Simulation summary

crystal, case, theory, shortest bond length Ru-Ru [Å], longest bond length Ru-Ru [Å], bond length Ru-C (to the adsorbate) [Å], bond length Ru-O (to the adsorbate) [Å]
pristine Ru(0001), "surface Ru atom (bonded to 9 Ru, and to C and O of the adsorbate; 0.1 Å above the adsorbate-free surface's top heavy atom) beside intact adsorbed butanal, 0.99 nm⁻² coverage", r²SCAN+rVV10, 2.62, 2.78, 2.16, 2.28